Within CCSD(T)//ωB97X-D3(BJ), the gas-phase dissociative electron attachment e⁻ + Y(tBu)Cl2 → Y(tBu)Cl + Cl⁻ (remark: not checked against measurements) is found to have a thermochemical threshold energy at 0 K of 1.87 eV.